Calculated properties

Zr3Cu4Si4 (Immm, #71), r2SCAN-relaxed structure, a < b < c by r2SCAN + Boltzmann transport with a constant mean free path (remark: this method missed its lab check) → Hall carrier concentration nH at 295 K (from the magnitude of the mean RH) 2.45 ×10²² cm⁻³, Hall mobility per nanometre of carrier mean free path (T = 295 K) 1.40 cm²/(V s)
amorphous InGaZnO4 generated with a cooling rate of 270 K/ps, In atom (neighbours O at 2.07, 2.09, 2.15, 2.26 and 2.27 Å; nearest metal Zn at 3.09 Å; 5.61 Å from the defect) at an O vacancy (charge +1; the missing O was bonded to 2 In and 1 Ga; nearest metals In at 2.0 Å, In at 2.1 Å, Ga at 2.3 Å, Ga at 3.5 Å and In at 3.8 Å) by r2SCAN meta-GGA (remark: a learned potential made the glass; this form is never the stable one in HSE06) → s-projected atomic spin population (PAW sphere) 0.002 electrons, p-electron spin moment of the atom within its PAW sphere 0.001 electrons, net spin of d character in the atom's projector augmented-wave sphere 0.001 electrons
In-Ga-Zn oxide (amorphous, 5:1:3 metal atomic ratio), In atom (bonded to 6 O at 2.09 to 2.23 Å), sample 3, generated by quenching, no defect introduced by r2SCAN with semicore states (remark: such values missed their lab check, which had only other elements; a learned potential made the glass) → nuclear quadrupole interaction constant C_Q(¹¹⁵In) 160 MHz
a-HfO2 (6.7 OH/nm²), reaction O-[C3H9Si]* + Hf(NMe2)4 → O-Hf(NMe2)3* + [C3H9Si]NMe2 (Hf(NMe2)4 = tetrakis(dimethylamido)hafnium) at a full inhibitor layer of hexamethyldisilazane (bound by SiMe3(NHSiMe3) + H* → SiC3H9* + SiC3H11N; 2.5 per nm²), 1.19 nm² supercell by ωB97M-V//r2SCAN+rVV10 (remark: not checked against measurements; an unconfirmed saddle; one patch of a glass that a learned potential made; other bonds change too) → energy of the transition state with respect to the separated reactants 0.62 eV, activation barrier from the adsorbed state 1.53 eV
a shorted capacitor of wurtzite Al0.67Sc0.33N (0001) between Pt(111) electrodes, 8 cation planes thick, ordered alloy with zigzag chains of the rarer cation, fcc Pt strained to fit the film, abrupt single-domain model, with 1/3 N removed and 1/3 O added for each outermost cation at its top interface, polarized toward the top interface by LDA on r2SCAN+rVV10 geometries (remark: not checked against measurements; includes any change in the interface's reconstruction) → energy change from the stoichiometric interface (relative to N2 and O2 at 0 K, uncorrected) -3.60 eV per N replaced
bond-breaking step MoOCl4* → MoOCl3* + Cl* on hydrogen-precovered molybdenum (321), 10.8 H nm⁻², surface cell area 1.11 nm² by harmonic transition-state theory on rev-vdW-DF2 (remark: this method missed its lab check on clean surfaces' barriers; it may split as it lands; may be too fast, as any rise to the separated fragments isn't counted) → log10 of the rate constant of the forward reaction in s⁻¹ at 200 °C 12.6, log10 of the rate constant of the forward reaction in s⁻¹ at 300 °C 12.6, log10 of the rate constant of the forward reaction in s⁻¹ at 400 °C 12.6
Cu2O(100) surface bearing 5.6 bridging OH groups per nm², representing the native oxide of copper, reaction O-H* + HfCp(OMe)3 → O-Hf(OMe)3* + CpH (HfCp(OMe)3 = (cyclopentadienyl)trimethoxohafnium), 1.43 nm² supercell by r2SCAN+rVV10 → H–C separation at the saddle point for the bond that forms 1.32 angstrom, Hf–O separation at the saddle point for the bond that forms 2.11 angstrom, dTS(O–H) of the bond cleaved in the reaction 1.34 angstrom, lower limit on the imaginary-mode wavenumber at the TS 987 cm^-1
SiBr3CH3 adsorbed on Si-terminated tetragonal MoSi2(112) by rev-vdW-DF2 → ZPE change on adsorption 0.01 eV, net Bader charge of the adsorbate -0.01 e, adsorbate-induced work function change, one adsorbate per 1.24 nm² -0.13 eV, highest harmonic vibrational frequency of the adsorbate 3035 cm^-1
reaction Rh(acac)(cod)* → Rh(CH3C(O)CHC(CH2)O)(cod)* + H* on Rh(111) precovered with 3.8 NH per nm², 1.57 nm² cell, acac: acetylacetonate, cod: 1,5-cyclooctadiene by optB88-vdW//rev-vdW-DF2 (remark: the same calculation in rev-vdW-DF2 missed its lab check on clean surfaces' barriers; the barrier may be too high, as the path starts above the reactants' lowest state) → energy barrier for the surface reaction from the adsorbed initial state 0.85 eV, transition-state energy relative to that on the clean surface, both referenced to the gas phase 1.02 eV
amorphous form of Ga2O3, O atom (neighbours Ga at 1.97 Å (which has 4 O), Ga at 2.00 Å (5 O), Ga at 2.03 Å (5 O), Ga at 2.24 Å (5 O)), defect-free quenched configuration #2, spectral broadening 1 eV, measured ZnO peak used as the energy calibration standard by LAK with a full core hole on r2SCAN geometries (remark: not checked against measurements; a learned potential made the glass) → X-ray absorption cross-section σ at O K-edge peak 1 of 4 1.67 Mb, absolute height of the 2nd of 4 peaks in the oxygen K-edge absorption spectrum 0.65 Mb, O K-edge XANES peak cross-section (peak 3 of 4) 0.69 Mb, oxygen K-edge X-ray absorption cross section at peak 4 of 4 0.73 Mb
B3-type AlN with cation-site occupancies of 4.17% Ca and 4.17% Zr, σ = 0, single SQS configuration, Al44Ca2Zr2N48 by r2SCAN+rVV10 → crystal volume per cation-sublattice site 21.68 Å³
peroxide O-O dimer (self-trapped holes, defect charge +2) in amorphous Ga-Zn-O (5:1 Ga:Zn), on atoms within a few Å of an O site at the top of the valence band, originally bonded to Ga at 1.75 Å, Ga at 1.79 Å, Fermi level at the conduction band minimum, against the perfect film by DD-PBE0 (remark: a learned potential made the glass; not checked against measurements, and a related check on crystals missed; one site in one model) → defect formation energy, q = +2 6.07 eV
gaseous NiHF, name: fluorohydridonickel by ωB97M-V//ωB97X-D3(BJ) (remark: not checked against measurements) → AIE (cation rearranges) 7.93 eV, EA_vert 1.86 eV, adiabatic EA 2.04 eV, first VDE of the corresponding monoanion 2.12 eV
a free-standing (100) film of 6 cation layers cut from polar orthorhombic (Pca21) Hf0.5Zr0.5O2, polar axis c, Hf and Zr in alternate planes, at -3% biaxial strain, bare by one-shot HSE06 on r2SCAN+rVV10 orbitals and geometries (remark: this method missed its lab check; the k-mesh can miss a band edge) → depth of the bulk valence band maximum below the vacuum level of the positive polar face 8.71 eV, ionisation potential from the bulk valence band maximum at the negatively polarised face 8.90 eV
In-Ga-Zn oxide (amorphous, 4:2:3 metal atomic ratio), O atom (bonded to 3 In and 1 Zn; 3.21 Å from the defect) at interstitial H (charge +1; as a hydroxyl; nearest metals In at 2.7 Å, Ga at 2.7 Å, In at 2.8 Å, In at 2.8 Å and Ga at 3.2 Å) by r2SCAN meta-GGA (remark: not checked against measurements; a learned potential made the glass; without the cell's charged background, about 0.2 eV higher per unit of positive charge; with the core hole its sign may differ) → O 1s binding energy shift without final-state effects, relative to the O average in the defect-free film 0.17 eV, O 1s binding energy shift in the initial-state approximation, relative to the same atom without the defect -0.13 eV
low-density amorphous SiO2, one He atom, at one cell's limiting aperture, a ring window of 9 Si and 9 O atoms, centered 2.69 Å from the closest atom of the undeformed glass, nearest contact He–O 2.71 Å by r2SCAN+rVV10 (remark: not checked against measurements; the glass is a bond-switching model) → activation energy of permeability (peak of the lowest-barrier path across the glass, gas-phase reference) 0.00 eV, activation energy for diffusion, from the most stable site to the top of the easiest path through the glass 0.04 eV, permeation-barrier zero-point correction ΔE_ZPE 0.02 eV
the reaction SiClN(CH3)2* → N(CH3)2* + SiCl* on Si-terminated C49-TiSi2(021) (axes a < c < b) by RPBE//rev-vdW-DF2 → energy barrier for the surface reaction from the adsorbed initial state 0.21 eV
SiMe3F adsorbed on β-Si3N4(0001) with 6.0 NH2 and 6.0 NH per nm², coverage 0.67 per nm², intact by RPBE-D3//r2SCAN+rVV10 (remark: not checked against measurements) → adsorption energy (negative if bound) -0.47 eV
amorphous form of In2O3, In atom (neighbours O at 2.10, 2.18, 2.22 and 2.32 Å; H at 1.78 Å; nearest metal In at 3.27 Å; 1.77 Å from the defect) at an O vacancy holding one H (charge +1; as H on metal; the missing O was bonded to 4 In; nearest metals In at 1.8 Å, In at 2.6 Å, In at 2.6 Å, In at 3.6 Å and In at 3.6 Å) by HSE06 ΔSCF on r2SCAN geometries (remark: not checked against measurements; a learned potential made the glass; includes a lasting rearrangement of the glass; without the cell's charged background, about 0.2 eV higher per unit of positive charge) → In 3d XPS binding energy shift vs. the mean over In atoms in the defect-free film 0.03 eV
Al (Fm-3m, #225), H_i–H_i defect pair, 108-site supercell, pair separation 1.93 Å, 3 common host neighbors, one H coordinated by 4 Al and the other by 6 Al by r2SCAN meta-GGA (remark: not checked against measurements) → binding energy Eb (positive values indicate an attractive interaction) -0.072 eV
rearranged form of amorphous Al2O3 with OH, after adsorbing 0.9 HF per nm², removal of one surface atom as H2O(g), 1.11 nm² cell by r2SCAN+rVV10 (remark: not checked against measurements; a rebuilt layer, which a real surface needn't reach; an upper bound; one patch of a glass that a learned potential made) → E_removal (easiest site found, any ligands from the surface) 1.26 eV
*H2O → *OH + *H on Mo5Si3(110) (Si-terminated) by harmonic transition-state theory on RPBE//rev-vdW-DF2 → log10 of the rate constant of the forward reaction in s⁻¹ at 200 °C 5.5, log10 of the rate constant of the forward reaction in s⁻¹ at 300 °C 6.6, log10 of the rate constant of the forward reaction in s⁻¹ at 400 °C 7.4, base-10 logarithm of the per-site reverse rate constant in s⁻¹ at 300 °C and unit coverages -1.5, log10 of the probability of reaction per surface impingement from the gas at 300 °C -8.8
N dopant at the O site of amorphous Ga-Zn-O with cation ratio Ga:Zn = 1:1, on a threefold-coordinated O site with Ga (1.80, 1.83 Å) and Zn (1.95 Å) neighbors in the pristine host by DD-PBE0 (remark: a learned potential made the glass; not checked against measurements, and a related check on crystals missed; one site in one model) → ΔE_rxn of O vacancy filling (½N2 reference, charge 0 → -1, EF = EC, negative when favored) -0.28 eV, ΔE_rxn of O vacancy filling (½N2 reference, charge +2 → -1, EF = EC, negative when favored) -2.69 eV
zinc-blende Ge0.5Si0.5, substitutional potassium on the germanium site (KGe) by r2SCAN with HSE06 band edges (remark: a further charge may be stable) → max. stable charge state q 0.00 e, lowest charge state that is stable -1 e